Calculated properties

When ZrNb2C2 (R-3m) is calculated with MACE-MPA-0 (machine-learned potential) (remark: without LO-TO splitting), the top zone-centre optical mode is 564 cm⁻¹.
When Ba2HfTiRh2Sb4 (C222) is calculated with r²SCAN, the DOS within ~0.2 eV of EF is 0.459 states/eV per atom.
When ScZrRuRh (F-43m) is calculated with revTPSS (remark: doubtful), the Fermi velocity averaged over the Fermi surface is 3.967 10⁵ m/s.
When LiZrIrPb (F-43m) is calculated with GGA-PBEsol (remark: doubtful: two programs disagree under PBEsol), the theoretical band gap Eg is 1.55 eV.
When MgZnTe2 (I-42d) (under biaxial strain of +1% in the (110) plane, other dimensions fixed) is calculated with HSE, the average nearest-neighbor distance is 2.716 angstrom, the shortest Zn–X distance (X in the first shell) is 2.686 angstrom and the longest Zn–X distance (X = first-shell neighbor) is 2.692 angstrom.
When BaNi2Ti2O7 (I4/mmm) is calculated with MS0 (remark: not the ground state), the max. atomic spin moment ms is 1.701 μ_B.
We ran HSE06+D3(BJ) on YAlHfN2 (C2/m) and found that its DOS within ~0.4 eV of EF is 0.322 states/eV per atom and its ΔE_mix vs. R-3m Al2HfN2 and R-3m Y2HfN2 is -55.12 meV per atom.
We ran GGA-PBEsol on CdNi2Ga (P4/mmm) and found that its C13 is 132.0 GPa, its C33 is 179.9 GPa, its C44 is 83.61 GPa, its isotropically averaged Drude plasma energy is 6.295 eV, its in-plane Drude plasma frequency is 6.242 eV and its c-axis unscreened plasma energy is 6.398 eV.
We ran r²SCAN on TiMoInC (P6_3mc) and found that its DOS within ~0.2 eV of EF is 0.391 states/eV per atom.
We ran GGA-PBEsol on LiMgLaPd2 (I-4m2) (-0.8% uniaxial strain along [100]) and found that its volume per atom is 19.8 Å^3/atom.
We ran r²SCAN on ScGaAl2N4 (P3m1) and found that its volume per atom is 11.6 Å^3/atom.
When Pb3ZnSe4 (I-42m) (cell parameters taken from Hg3ZnSe4) is calculated with GGA-PBEsol (remark: without LO-TO splitting), the top zone-centre optical mode is 277 cm⁻¹.
When ZrPtPd2 (Cmcm) is calculated with GGA-PBEsol, the volume per atom is 15.8 Å^3/atom.
When HfAg5 (P4/mmm) is calculated with SCAN+rVV10, the DOS within ~0.4 eV of EF is 0.481 states/eV per atom.
When Pt4Pd6LiAu (I4/mmm) is calculated with GGA-PBEsol, the C33 is 248.1 GPa, the C44 is 84.43 GPa, the Hill-averaged Poisson ratio is 0.357, the isotropic aggregate VP is 4.315 km s⁻¹, the speed of sound (shear waves, polycrystal) is 2.033 km s⁻¹ and the θD from the mean sound velocity is 278.1 K.
We ran HSE12s on wurtzite cadmium oxide (from an initial WZ structure) and found that its theoretical band gap Eg is 1.40 eV. In experiments on CdO (Fm-3m), the optical gap is 2.5 eV (direct).
We ran WC on L12 TiPd3 (+1% equibiaxial strain in (001)) (remark: without LO-TO splitting) and found that its top zone-centre optical mode is 226 cm⁻¹.
We ran HISS on Ca2SnS4 (Pbam) and found that its theoretical band gap Eg is 2.17 eV. Experiment gives Ca2SnS4 (orthorhombic) a band gap of 2.32 eV.
When Al7As2Sb5 (R3m) is calculated with r2SCAN-L, the heat of formation is -0.34 eV/atom.
When ScIrRh6 (Fm-3m) is calculated with GGA-PBEsol, the B0 is 268 GPa.
We ran vdW-DF2 on BiGaO2S (P4mm) and found that its B0 is 81 GPa.
When MgZnSi2Sb3P (P1) (ε_[001] = +0.8%, uniaxial) is calculated with r²SCAN, the lowest zone-centre optic mode frequency (negative when imaginary) is 63.47 cm⁻¹.
We ran mBJ on TiSiC2 (P-4m2) and found that its harmonic mean of the directional hole effective masses is 1.408 m_e.
When HZO (P-4m2) is calculated with vdW-DF-cx, the volume per atom is 11.1 Å^3/atom.